Calculated properties

Calculations on an ordered monolayer of the alcohol C8H18O (R-OH → RO* + H*, R = octyl, H* on a surface anion) on bare AlN(10-10) (3.24 molecules per nm², 1 per cell) with rev-vdW-DF2 (remark: this kind of calculation missed its lab check) yield a monolayer thickness (from the uncoated surface's top atom to the molecules', not counting H) of 7.5 Å.

With r2SCAN meta-GGA, we obtain for one Cl atom captured by the Ti monovacancy in AlTi2C (P63/mmc) (Cl next to 3 Ti, one Al atom moved from its own site to a site of Ti) (remark: rough, from a coarse k-mesh) a relaxation volume of 0.2 Å³.

Calculations on the gas-phase ligand exchange Ti(N(CH3)2)2Cl2 + Zn(C2H5)2 → Ti(N(CH3)2)2(C2H5)Cl + Zn(C2H5)Cl with PBE0-D3(BJ) on a saddle from the learned potential OrbMol-v2 (remark: not checked against measurements; DFT didn't confirm this saddle) yield a transition-state electronic energy relative to the separated reactants (singlet path) of -12.7 kJ/mol.

Calculations on oxygen vacancy (V_O) in amorphous indium gallium zinc oxide with In:Ga:Zn = 3:1:2 (168-atom sample no. 6) with HSE06 + transition-state theory with r2SCAN prefactors (remark: a learned potential made the glass; not checked against measurements; corrected for the glass's own relaxation; a lower path may be missing) yield a log10 of the diffusivity's Arrhenius prefactor in cm²/s (charge +2, 100 to 400 °C) of -0.5.

With rev-vdW-DF2, we obtain for AlCl3 on θ-CuAl2(001), Al-terminated, precovered with dmap at 2.2 nm⁻² (1.83 nm² cell, dmap: 1-dimethylamino-2-propoxide) (remark: this method missed its lab check on clean surfaces; the surface itself rearranges; the layer rearranges into a higher form than its reference, and a lower one may exist) an adsorption energy (negative if bound) of -2.00 eV.

Calculations on substitutional W at the Ni site 1.4 Å below the Al-terminated NiAl(100) surface with RPBE on rescaled rev-vdW-DF2 geometries (remark: the same calculation in rev-vdW-DF2 missed its lab check on pure metals) yield a segregation energy (from the like site 4.3 Å deep, negative if this site is favored) of -0.77 eV.

Calculations on a carbon-for-oxygen substitution (C_O) in sapphire (aluminium oxide) (neutral, 2 unpaired electrons, averaged over directions) with PBEsol (partly with r2SCAN force constants) + T-matrix and Boltzmann transport (remark: the same calculation in r2SCAN missed its lab check; leaves out scattering by the defect's spin or reorientation) yield a threshold defect concentration (lowering the lattice thermal conductivity at 300 K by 10%) of 1.7e+20 cm⁻³.

With DD-PBE0 on HSE06 geometries, we obtain for the gallium-platinum pair (Ga_Si–Pt_Si) in diamond cubic elemental silicon (charge 0, spin 1/2, about Cs symmetry, nucleus: Si with 4 Si at 2.35 to 2.36 Å, 3.95 Å from the atom with the most spin, mean of 2 alike) (remark: the isotropic part lacks core polarization) an isotropic ²⁹Si hyperfine coupling a of -22.7 MHz and an axial ²⁹Si hyperfine coupling b (A∥ = a + 2b) of -4.57 MHz.

With ωB97M-V/SMD//B3LYP-D4, we obtain for Si-O bond breaking by the HF/H3O⁺ pair in the water-solvated Si(OSiH3)2(CH3)-OSiH3 cluster model of a low-dielectric-constant organosilicate (3 further explicit waters, etchant at 1 mol/L, its parts already together, associative path) (remark: this method missed its lab check; in ωB97M-V/SMD it lies below a neighboring minimum, so is no barrier from that side) a Gibbs energy of the second transition state relative to the separated reactants (H transfer, 25 °C) of 77.1 kJ/mol and a Gibbs energy of the third transition state relative to the separated reactants (Si-O breaks, 25 °C) of 56.2 kJ/mol.

With r2SCAN meta-GGA, we obtain for an O atom (bonded to 1 In and 2 Ga; 3.99 Å from the defect) at interstitial H (charge -1; as a hydroxyl; nearest metals Ga at 2.1 Å, Ga at 2.3 Å, In at 2.4 Å, Zn at 2.7 Å and Zn at 3.2 Å) in amorphous In-Ga-Zn oxide (In:Ga:Zn = 2:3:1) (remark: such values missed their lab check; a learned potential made the glass; the structure isn't a minimum in HSE06; metals trap two of the electrons, and in HSE06 such forms are almost never as stable as charge +1) a quadrupole coupling C_Q of ¹⁷O of 4.06 MHz and a field-gradient asymmetry η of 0.75.

Calculations on an O atom (in O4Ru; bonded to Ru) of reacted RuO4 (split into O3Ru (on Ga and N) and O (on Ga)) on bare GaN(10-10) (coverage 1.01 per nm²) with r2SCAN+rVV10 (remark: other products may be lower) yield a bond length O-Ru of 1.67 Å and a height above the adsorbate-free surface's top heavy atom of 3.4 Å.

With binary-encounter-Bethe (BEB) theory on G0W0 levels//ωB97X-D3(BJ), we obtain for gaseous c-C4HF7 (name: heptafluorocyclobutane) (remark: not checked against measurements) an electron-impact ionization rate coefficient (Maxwellian electrons, kT = 2 eV) of 3.9e-17 m³/s, an electron-impact ionization rate coefficient (Maxwellian electrons, kT = 3 eV) of 5.9e-16 m³/s, an electron-impact ionization rate coefficient (Maxwellian electrons, kT = 5 eV) of 6.7e-15 m³/s and an electron-impact ionization rate coefficient (Maxwellian electrons, kT = 10 eV) of 5.5e-14 m³/s.

With r2SCAN+rVV10 on rescaled r2SCAN geometries, we obtain for the phosphorus interstitial (P_i) in aluminium (Al) (Fm-3m) (under 1 bar of P2, if no compound forms) (remark: not checked against measurements) a log10 of the solubility in P atoms per host atom (100 °C) of -24.6, a log10 of the solubility in P atoms per host atom (400 °C) of -15.3 and a log10 of the solubility in P atoms per host atom (800 °C) of -11.0.

With LAK with a full core hole on r2SCAN geometries, we obtain for a hydroxyl's O at interstitial H (charge +1) in amorphous InGaZnO_x (In/Ga/Zn molar ratio 1/2/1) (remark: such values missed their lab check; a learned potential made the glass; some sites include a lasting rearrangement of the glass) a shift of the onset of the O K-edge absorption (relative to the same atom without the defect, mean over the 3 sites where it's bonded to 2 In and 1 Zn) of 1.99 eV, a shift of the onset of the O K-edge absorption (relative to the same atom without the defect, mean over the 5 sites where it's bonded to 1 In and 1 Ga) of 2.08 eV, a shift of the onset of the O K-edge absorption (relative to the same atom without the defect, mean over the 3 sites where it's bonded to 1 In, 1 Ga and 1 Zn) of 1.95 eV, a shift of the centroid of the O K-edge absorption (relative to the same atom without the defect, mean over 32 sites) of 0.91 eV, a shift of the centroid of the O K-edge absorption (relative to the same atom without the defect, lowest of 32 sites) of 0.36 eV and a shift of the centroid of the O K-edge absorption (relative to the same atom without the defect, highest of 32 sites) of 1.62 eV.

Calculations on gaseous Mo(EtCp)(CO)2 (name: dicarbonyl(ethylcyclopentadienyl)molybdenum) with r2SCAN-D4//ωB97X-D3(BJ) yield an adiabatic electron affinity of 1.63 eV.

With r2SCAN meta-GGA, we obtain for an In atom (bonded to 5 O; 3.14 Å from the defect) at an O vacancy with one H 2.5 Å away (charge -1; as H on metal; the missing O was bonded to 4 In; the metals nearest to the vacant site are In at 1.9 Å, In at 2.0 Å, In at 2.0 Å, In at 2.4 Å and In at 3.7 Å) in amorphous InGaZnO_x (In/Ga/Zn molar ratio 4/1/1) (remark: such values missed their lab check, which had only other elements; a learned potential made the glass; the structure isn't a minimum in HSE06; it may ionize in a larger cell; metals trap two of the electrons, and in HSE06 such forms are almost never as stable as charge +1; includes a lasting rearrangement of the glass) a quadrupole coupling C_Q of ¹¹⁵In of 235 MHz and a field-gradient asymmetry η of 0.42.

Calculations on vacancy-assisted diffusion of substitutional zinc on gallium sites in zincblende gallium(III) phosphide (path: the lowest for long-range travel, charge -4) with DFT (PBEsol) (remark: the pair may not be bound; a rival form or path lies close; not checked against measurements) yield a migration volume (positive if pressure raises the barrier) of 0.9 Å³, a slope of the migration barrier with tensile biaxial strain in the (001) plane (minimum over orientations) of -48 meV/%, a slope of the migration barrier with tensile biaxial strain in the (001) plane (maximum over orientations) of 80 meV/%, a slope of the migration barrier with tensile strain under uniaxial stress along [110] (minimum over orientations) of -27 meV/% and a slope of the migration barrier with tensile strain under uniaxial stress along [110] (maximum over orientations) of 54 meV/%.

Calculations on a surface Ir atom (bonded to 9 Ir, and to Cl of the adsorbate; 1.2 Å below the adsorbate-free surface's top heavy atom; one of 2 alike) beside reacted GaCl3 (split into Cl2Ga (on Ir) and Cl (on Ir)) on 0.25 ML O(fcc)/Ir(111)-(2×2) (coverage 0.98 per nm²) with r2SCAN+rVV10 (remark: other products may be lower) yield a shortest bond length Ir-Ir of 2.70 Å, a longest bond length Ir-Ir of 2.77 Å and a bond length Ir-Cl (to the adsorbate) of 2.43 Å.

Calculations on an O atom (bonded to 1 Ga at 1.97 Å and 2 Hf at 2.09 to 2.16 Å; 2.5 Å from the defect's centre; 0.6 Å into the amorphous HfO2 from the interface) at an O vacancy (charge 0; 0.5 Å into the amorphous In3GaZn2O8 from the interface) in a stack of amorphous HfO2 on amorphous In3GaZn2O8 with PBEsol ΔSCF on HSE06 geometries (remark: atoms' shifts narrowly missed their lab check; one small model of the interface) yield a core-level O 1s binding-energy shift (relative to the same atom without the defect) of -0.17 eV, an initial-state part of the O 1s shift (relative to the same atom without the defect) of 0.08 eV and a final-state (screening) part of the O 1s shift (relative to the same atom without the defect) of -0.25 eV.

Calculations on penetration of atomic oxygen into the silicon-terminated (10-12) surface of NbSi2 (1.0 O atoms/nm², from its most stable site on the surface to that up to 2.15 Å deep) with BEEF-vdW + harmonic transition-state theory on rescaled rev-vdW-DF2 geometries and vibrations (remark: not checked against measurements; the saddle leads to a state with a displaced host atom) yield a log10 of the rate constant in s⁻¹ (200 °C) of -10.4, a log10 of the rate constant in s⁻¹ (300 °C) of -6.3 and a log10 of the rate constant in s⁻¹ (400 °C) of -3.5.

Calculations on a Cl atom (bonded to P) of intact adsorbed PCl3 on clean Ru(0001) surface (coverage 0.99 per nm²) with r2SCAN ΔSCF on r2SCAN+rVV10 geometries (remark: not checked against measurements; at best metastable, as a reacted form is lower) yield a core-level Cl 2p3/2 binding-energy shift (relative to Cl bonded to P in gaseous PCl3, after adding the adsorbate-free surface's work function) of -2.25 eV, an initial-state part of the Cl 2p3/2 shift (relative to Cl bonded to P in gaseous PCl3, after adding the adsorbate-free surface's work function) of 0.53 eV and a final-state (screening) part of the Cl 2p3/2 shift (relative to Cl bonded to P in gaseous PCl3, after adding the adsorbate-free surface's work function) of -2.78 eV.

With r2SCAN+rVV10, we obtain for Au on Mg's site in MgZnSe2 (P-4m2) (an ordered alloy) a Bader charge of the Au atom (defect charge -1) of -0.01 e.

Calculations on the MoO2Br2* → MoO2Br* + Br* step on Si-terminated t-MoSi2(112) at a N(CH3)2 precoverage of 4.0 nm⁻² (1.24 nm² cell) with r2SCAN+rVV10//rev-vdW-DF2 (remark: the same calculation in rev-vdW-DF2 missed its lab check on clean surfaces' barriers; the saddle has no imaginary mode on a rigid slab; the surface itself rearranges) yield an energy of the transition state less that on the clean surface, both relative to the gas of 0.57 eV.

With HSE06 hybrid DFT, we obtain for a germanium-for-lanthanum substitution (Ge_La) in hexagonal lanthanum(III) oxide (P-3m1) (net spin 0 μB at charge -1 and 1 μB at charge -2) (remark: one charge is never the lowest (negative U); one vibration describes it poorly; such values missed their lab check) a Huang Rhys factor (charge -1, from the geometry of charge -2) of 75, an effective phonon energy (charge -1, along the -1/-2 configuration coordinate) of 24 meV and an effective phonon energy (charge -2, along the -1/-2 configuration coordinate) of 19 meV.

Calculations on diffusion of the pair of substitutional C and a vacancy on Si sites along the Σ5 (310)[001] symmetric tilt grain boundary in fluorite CoSi2 with r2SCAN meta-GGA (remark: not checked against measurements; a path might leave an antisite behind; not relaxed in its magnetic state; a lower path may exist) yield a migration barrier (along [001]) of 2.25 eV, a migration barrier in the easiest direction minus the bulk's of 0.72 eV and a migration barrier in the easiest direction minus the bulk's, plus the segregation energy of -2.20 eV.

Calculations on an extra Sb atom in organosilicate glass (SiCOH) with one methyl group to three Si (charge -1, mean over cells' lowest sites) with r2SCAN meta-GGA (remark: this method missed its lab check; the glass is a bond-switching model) yield a distance from Sb to its nearest atom of 2.22 Å.

With BEEF-vdW on rescaled rev-vdW-DF2 geometries, we obtain for Sn in place of one N atom in the top plane of the TiN(100) surface (Sn relaxes off the site) (remark: the same calculation in rev-vdW-DF2 missed its lab check on pure metals) a substitution energy (Sn taken from solid α-Sn, N returned to gaseous NH3 minus 3/2 H2) of 1.61 eV and a segregation energy (from the like site 4.3 Å deep, negative if this site is favored) of -9.09 eV.

Calculations on an anatase TiO2/ZrO2 (001) superlattice (5 and 1 cation planes in turn, stress-free, space group C2) with DFT (PBEsol) (remark: not checked against measurements) yield a lowest zone-center optical phonon (36-atom cell, no LO-TO splitting) of 35 cm-1 and a highest zone-center optical phonon (36-atom cell, no LO-TO splitting) of 851 cm-1.

With RPBE on r2SCAN geometries, we obtain for B substituted at the W position in non-crystalline WN (mean over sites) (remark: not checked against measurements; a learned potential made the glass; some hops differ from the host atom's; only 1 site gave a value; sites were chosen for an easy hop of the host's atom) an activation energy of the vacancy hop relative to W's own (barrier difference less binding) of 1.15 eV.

Calculations on a free-standing 1.28 nm thick (100) film of NiSi (Pnma) (20 atomic layers, both faces Si-terminated and cut 0.87 Å above the next Ni layer, with 5.4 Cl atoms/nm² adsorbed in an ordered layer on the top face, 300 K, current along [010], by projection on atomic spheres) with r2SCAN meta-GGA yield a share of the ballistic conductance (layer 18 from the top, Ni) of 8.9 %, a share of the ballistic conductance (layer 19 from the top, Ni) of 11.4 % and a share of the ballistic conductance (layer 20 from the top, Si) of 3.0 %.

With harmonic transition-state theory on optB88-vdW//rev-vdW-DF2, we obtain for Pt(CH3)2(CO)(a) → Pt(CH3)(CO)(a) + CH3(a) on the platinum (111) surface (remark: the same calculation in rev-vdW-DF2 missed its lab check on barriers) a log10 of the forward rate constant in s⁻¹ (200 °C) of 7.2, a log10 of the forward rate constant in s⁻¹ (300 °C) of 8.2, a log10 of the forward rate constant in s⁻¹ (400 °C) of 8.8 and a log10 of the backward rate constant in s⁻¹ (300 °C, per site at unit coverages) of 5.1.

With LAK on r2SCAN geometries, we obtain for an O atom (bonded to 1 In, 1 Ga and 1 Zn; 3.75 Å from the defect) at an O vacancy (charge +2; the missing O was bonded to 3 In and 1 Zn; nearest metals Zn at 2.1 Å, In at 2.3 Å, In at 2.4 Å, In at 2.6 Å and Ga at 3.8 Å) in amorphous In-Ga-Zn oxide (In:Ga:Zn = 3:1:1) (remark: such values missed their lab check; a learned potential made the glass; the sign means little, as η is near 1) a quadrupole coupling C_Q of ¹⁷O of -3.52 MHz.